Simulation summary

crystal & symmetry & case & method & remark & result \\
\hline
Ti$_6$CoPd & I4/mmm & - & r2SCAN+rVV10 & - & energy of formation -0.20 eV per atom \\
MgSc$_2$Ir & P4/mmm & - & mBEEF & - & volume 20.3 Å³ per atom \\
Mn$_3$PtNi$_4$ & I4/mmm & - & r²SCAN & doubtful: it includes the strain energy of another functional's geometry & energy of formation -0.17 eV per atom \\
PbCO$_3$ & Pmmn & - & rev-vdW-DF2 & doubtful: two programs disagree under rev-vdW-DF2 & mean electron mass 1.65 electron masses \\
Sc$_3$HfCo$_4$ & Pmmm & +1.5% (001) biaxial strain, out-of-plane dimension fixed & r²SCAN & - & net moment 0.20 μB per atom \\
GaAlP$_2$ & R3m & - & revTPSS & - & volume 20.4 Å³ per atom \\
Mg$_4$Sn$_2$S$_3$Se$_3$ & Cm & - & HSE & doubtful & mean electron mass 0.31 electron masses \\
NbCoSi & F-43m & - & SevenNet-l3i5 (machine-learned potential) & - & energy of formation -0.50 eV per atom \\